Simulation summary

Cu(110) (clean surface), ordered monolayer of the phosphonic acid C8H19O3P (R-PO(OH)2 → RPO3H* + ½ H2, R = octyl), 4.46 molecules per nm², 2 per cell by optB88-vdW on rev-vdW-DF2 geometries (remark: not checked against measurements; a thicker slab binds a little more weakly) -> reaction energy per molecule (from the uncoated surface and the gas, negative if favourable) -2.97 eV
HfO2(-111) (monoclinic, clean surface), ordered monolayer of the phosphonic acid C6H2F5O3P (R-PO(OH)2 → RPO3H* + H*, R = pentafluorophenyl, H* on a surface anion), 2.29 molecules per nm², 1 per cell by BEEF-vdW on rev-vdW-DF2 geometries (remark: not checked against measurements; protons moved, so the layer isn't quite the equation's product) -> reaction energy per molecule (from the uncoated surface and the gas, negative if favourable) -3.34 eV
bare tetragonal W2N(001), of the β-Mo2N type, ordered monolayer of the carboxylic acid C7H6O2 (R-COOH → RCOO* + ½ H2, R = phenyl), 3.64 molecules per nm², 2 per cell by rev-vdW-DF2 (remark: not checked against measurements; the uncoated surface has a lower, rebuilt form; a carboxylate has bent over, and binds through its carbon too; a ring has leant over, and binds through its carbons) -> reaction energy per molecule (from the uncoated surface and the gas, negative if favourable) -3.28 eV, reaction energy per area (from the uncoated surface and the gas, negative if favourable) -12.0 eV/nm²
adsorbate-free TiN(100), ordered monolayer of the carboxylic acid C7HF5O2 (R-COOH → RCOO* + ½ H2, R = pentafluorophenyl), 3.74 molecules per nm², 2 per cell by r2SCAN+rVV10 on rev-vdW-DF2 geometries (remark: not checked against measurements) -> reaction energy per molecule (from the uncoated surface and the gas, negative if favourable) -3.08 eV, work function of the uncoated surface 2.80 eV
bare tetragonal SrTiO3(001), TiO2-ended, ordered monolayer of the phosphonic acid C12H27O3P (R-PO(OH)2 → RPO3H* + H*, R = dodecyl, H* on a surface anion), 2.2 molecules per nm², 2 per cell by rev-vdW-DF2 (remark: not checked against measurements) -> reaction energy per molecule (from the uncoated surface and the gas, negative if favourable) -3.79 eV, reaction energy per area (from the uncoated surface and the gas, negative if favourable) -8.4 eV/nm²
bare monoclinic ZrO2(-111), ordered monolayer of the thiol C6H5F9S (R-SH → RS* + H*, R = 1H,1H,2H,2H-perfluorohexyl, H* on a surface anion), 3.38 molecules per nm², 3 per cell by rev-vdW-DF2 (remark: not checked against measurements; protons moved, so the layer isn't quite the equation's product) -> reaction energy per molecule (from the uncoated surface and the gas, negative if favourable) -1.63 eV, reaction energy per area (from the uncoated surface and the gas, negative if favourable) -5.5 eV/nm²
adsorbate-free RuAl(110), ordered monolayer of the alkyne C12H5F17 (R-C≡CH → RCC* + ½ H2, R = 1H,1H,2H,2H-perfluorodecyl), 2.28 molecules per nm², 2 per cell by BEEF-vdW on rev-vdW-DF2 geometries (remark: not checked against measurements; r2SCAN+rVV10's magnetism here may be an artefact) -> reaction energy per molecule (from the uncoated surface and the gas, negative if favourable) -2.45 eV, work function of the uncoated surface 4.92 eV
Ta(110) (clean surface), ordered monolayer of the thiol C6HF5S (R-SH → RS* + ½ H2, R = pentafluorophenyl), 4.35 molecules per nm², 2 per cell by r2SCAN+rVV10 on rev-vdW-DF2 geometries (remark: not checked against measurements) -> reaction energy per molecule (from the uncoated surface and the gas, negative if favourable) -3.35 eV, work function of the uncoated surface 5.00 eV
Al(111) (clean surface), ordered monolayer of the alcohol C12H26O (R-OH → RO* + ½ H2, R = dodecyl), 4.84 molecules per nm², 1 per cell by rev-vdW-DF2 (remark: not checked against measurements; a thicker slab binds a little more weakly) -> reaction energy per molecule (from the uncoated surface and the gas, negative if favourable) -1.97 eV, reaction energy per area (from the uncoated surface and the gas, negative if favourable) -9.5 eV/nm²
adsorbate-free GaN(10-10), ordered monolayer of the alcohol C10H5F17O (R-OH → RO* + H*, R = 1H,1H,2H,2H-perfluorodecyl, H* on a surface anion), 3.04 molecules per nm², 1 per cell by BEEF-vdW on rev-vdW-DF2 geometries (remark: not checked against measurements) -> reaction energy per molecule (from the uncoated surface and the gas, negative if favourable) -3.18 eV
clean rutile TiO2 (110) surface, ordered monolayer of the carboxylic acid C19H38O2 (R-COOH → RCOO* + H*, R = octadecyl, H* on a surface anion), 5.23 molecules per nm², 2 per cell by rev-vdW-DF2 (remark: not checked against measurements; sensitive to the slab's thickness; not every molecule is bonded to the surface; protons moved, so the layer isn't quite the equation's product) -> reaction energy per molecule (from the uncoated surface and the gas, negative if favourable) -2.80 eV, reaction energy per area (from the uncoated surface and the gas, negative if favourable) -14.6 eV/nm²
Pt(111) (clean surface), ordered monolayer of the phosphonic acid C18H39O3P (R-PO(OH)2 → RPO3H* + ½ H2, R = octadecyl), 4.28 molecules per nm², 2 per cell by BEEF-vdW on rev-vdW-DF2 geometries (remark: not checked against measurements) -> reaction energy per molecule (from the uncoated surface and the gas, negative if favourable) -1.45 eV, work function of the uncoated surface 5.92 eV